Computed values

DFT (r2SCAN) run on NpAgSb2 [P4/nmm] finished: Np 6d orbital occupancy per atom = 2.4, Np 5f orbital occupancy per atom = 4.2, mean energy of the filled neptunium 5f states measured from the Fermi level = -0.87 eV, Ag 4d orbital occupancy per atom = 9.8, mean energy of the filled silver 4d states measured from the Fermi level = -4.92 eV, Sb 5s orbital occupancy per atom = 1.6
r2SCAN+rVV10 run on C13H6CrO5 [P-1] finished: O 2p orbital occupancy per atom = 4.5, barycentre of the filled part of the O 2p band referenced to the valence band edge Ev = -5.05 eV
r2SCAN+rVV10 run on C14H11ErN2O11 [P-1] finished: C 2p orbital occupancy per atom = 2.5, barycentre of the filled part of the C 2p band referenced to the valence band edge Ev = -5.04 eV, O 2p orbital occupancy per atom = 4.8, barycentre of the filled part of the O 2p band referenced to the valence band edge Ev = -3.07 eV
r2SCAN+U+rVV10 run on Rb3CuCd2Cl9 [C2/m] finished: Cl 3p orbital occupancy per atom = 5.7, barycentre of the filled part of the Cl 3p band referenced to the valence band edge Ev = -1.63 eV
r2SCAN+U run on KTlNiF6 [P-31c] finished: K 3p orbital occupancy per atom = 6.0, barycentre of the filled part of the K 3p band referenced to the valence band edge Ev = -10.00 eV, Tl 6s orbital occupancy per atom = 0.7, barycentre of the filled part of the Tl 6s band referenced to the valence band edge Ev = -5.43 eV, Tl 6p orbital occupancy per atom = 0.5, barycentre of the filled part of the Tl 6p band referenced to the valence band edge Ev = -3.35 eV
r2SCAN+U+rVV10 run on Cs2MnGeBr6 [Fm-3m] finished: Cs 5p orbital occupancy per atom = 6.0, barycentre of the filled part of the Cs 5p band referenced to the valence band edge Ev = -7.38 eV, Mn 3d orbital occupancy per atom = 5.2, barycentre of the filled part of the Mn 3d band referenced to the valence band edge Ev = -3.77 eV, Ge 4s orbital occupancy per atom = 1.9, barycentre of the filled part of the Ge 4s band referenced to the valence band edge Ev = -6.35 eV
DFT (r2SCAN) run on Sr2MgF6 [P21/c] finished: F 2p orbital occupancy per atom = 5.8, barycentre of the filled part of the F 2p band referenced to the valence band edge Ev = -1.03 eV
DFT (r2SCAN) run on NiPt4Zn5 [P4/mmm] finished: Ni 3d orbital occupancy per atom = 9.1, mean energy of the filled nickel 3d states measured from the Fermi level = -1.73 eV, Pt 5d orbital occupancy per atom = 9.3, mean energy of the filled platinum 5d states measured from the Fermi level = -3.44 eV, Zn 3d orbital occupancy per atom = 10, mean energy of the filled zinc 3d states measured from the Fermi level = -7.44 eV
DFT (r2SCAN) run on MgNiIr2 [C2/m] finished: Ni 3d orbital occupancy per atom = 8.8, mean energy of the filled nickel 3d states measured from the Fermi level = -1.99 eV, Ir 5d orbital occupancy per atom = 8.1, mean energy of the filled iridium 5d states measured from the Fermi level = -3.18 eV
DFT (r2SCAN) run on Ca2Ir3Ge4 [Cmce] finished: Ir 5d orbital occupancy per atom = 8.2, mean energy of the filled iridium 5d states measured from the Fermi level = -3.04 eV, Ge 4s orbital occupancy per atom = 1.5, mean energy of the filled germanium 4s states measured from the Fermi level = -9.12 eV, Ge 4p orbital occupancy per atom = 3.0, mean energy of the filled germanium 4p states measured from the Fermi level = -3.69 eV
DFT (r2SCAN) run on La3Pd4Sn7 [C2/m] finished: Sn 5s orbital occupancy per atom = 1.4, mean energy of the filled tin 5s states measured from the Fermi level = -7.43 eV, Sn 5p orbital occupancy per atom = 2.6, mean energy of the filled tin 5p states measured from the Fermi level = -2.89 eV
DFT (r2SCAN) run on HfPd2Pt [I4/mmm] finished: Hf 5d orbital occupancy per atom = 2.8, mean energy of the filled hafnium 5d states measured from the Fermi level = -3.08 eV, Pd 4d orbital occupancy per atom = 9.2, mean energy of the filled palladium 4d states measured from the Fermi level = -2.98 eV, Pt 5d orbital occupancy per atom = 9.0, mean energy of the filled platinum 5d states measured from the Fermi level = -3.30 eV
DFT (r2SCAN) run on Nd2As4O9 [P-1] finished: O 2p orbital occupancy per atom = 4.9, barycentre of the filled part of the O 2p band referenced to the valence band edge Ev = -2.98 eV
DFT (r2SCAN) run on CsK(BH4)2 [R-3m] finished: H 1s orbital occupancy per atom = 1.0, barycentre of the filled part of the H 1s band referenced to the valence band edge Ev = -1.64 eV
r2SCAN+rVV10 run on UC10O2N2H10Cl4 [P-1] finished: N 2p orbital occupancy per atom = 3.4, barycentre of the filled part of the N 2p band referenced to the valence band edge Ev = -6.71 eV, H 1s orbital occupancy per atom = 0.6, barycentre of the filled part of the H 1s band referenced to the valence band edge Ev = -6.11 eV, U 6d orbital occupancy per atom = 1.8, barycentre of the filled part of the U 6d band referenced to the valence band edge Ev = -2.56 eV
r2SCAN+rVV10 run on C12H28Cs2MgN12O22 [P-1] finished: N 2p orbital occupancy per atom = 3.9, barycentre of the filled part of the N 2p band referenced to the valence band edge Ev = -4.78 eV, H 1s orbital occupancy per atom = 0.4, barycentre of the filled part of the H 1s band referenced to the valence band edge Ev = -6.74 eV
DFT (r2SCAN) run on CsPr(SeO4)2 [P-3] finished: Cs 5p orbital occupancy per atom = 6.0, barycentre of the filled part of the Cs 5p band referenced to the valence band edge Ev = -5.25 eV, Pr 5d orbital occupancy per atom = 1.1, barycentre of the filled part of the Pr 5d band referenced to the valence band edge Ev = -2.99 eV, Se 4p orbital occupancy per atom = 1.4, barycentre of the filled part of the Se 4p band referenced to the valence band edge Ev = -4.94 eV
r2SCAN+rVV10 run on SrBi3O4Cl3 [I4mm] finished: Bi 6s orbital occupancy per atom = 1.8, barycentre of the filled part of the Bi 6s band referenced to the valence band edge Ev = -9.48 eV, Bi 6p orbital occupancy per atom = 1.4, barycentre of the filled part of the Bi 6p band referenced to the valence band edge Ev = -4.47 eV, O 2p orbital occupancy per atom = 5.0, barycentre of the filled part of the O 2p band referenced to the valence band edge Ev = -3.12 eV
DFT (r2SCAN) run on La2Ni4Zn5 [Fmmm] finished: Zn 3d orbital occupancy per atom = 10, mean energy of the filled zinc 3d states measured from the Fermi level = -7.37 eV
r2SCAN+rVV10 run on C26H24Cl6N2O2Pt [P-1] finished: N 2p orbital occupancy per atom = 3.5, barycentre of the filled part of the N 2p band referenced to the valence band edge Ev = -7.00 eV, H 1s orbital occupancy per atom = 0.6, barycentre of the filled part of the H 1s band referenced to the valence band edge Ev = -6.11 eV, Pt 5d orbital occupancy per atom = 8.0, barycentre of the filled part of the Pt 5d band referenced to the valence band edge Ev = -3.48 eV
r2SCAN+rVV10 run on TlMnPaSe4 [P21/m] finished: Pa 5f orbital occupancy per atom = 1.7, barycentre of the filled part of the Pa 5f band referenced to the valence band edge Ev = -1.70 eV, Se 4p orbital occupancy per atom = 4.5, barycentre of the filled part of the Se 4p band referenced to the valence band edge Ev = -2.76 eV
DFT (r2SCAN) run on Ba2PtGaAl2 [P4mm] finished: Ba 5p orbital occupancy per atom = 5.9, mean energy of the filled barium 5p states measured from the Fermi level = -14.02 eV, Pt 5d orbital occupancy per atom = 9.2, mean energy of the filled platinum 5d states measured from the Fermi level = -3.54 eV, Ga 4s orbital occupancy per atom = 1.3, mean energy of the filled gallium 4s states measured from the Fermi level = -5.83 eV
DFT (r2SCAN) run on Hf3Ni2IrGa3 [P-62m] finished: Hf 5d orbital occupancy per atom = 3.0, mean energy of the filled hafnium 5d states measured from the Fermi level = -2.62 eV, Ni 3d orbital occupancy per atom = 8.8, mean energy of the filled nickel 3d states measured from the Fermi level = -2.35 eV, Ir 5d orbital occupancy per atom = 8.0, mean energy of the filled iridium 5d states measured from the Fermi level = -3.09 eV
DFT (r2SCAN) run on KY(SeO3)2 [Pnma] finished: O 2p orbital occupancy per atom = 4.9, barycentre of the filled part of the O 2p band referenced to the valence band edge Ev = -2.48 eV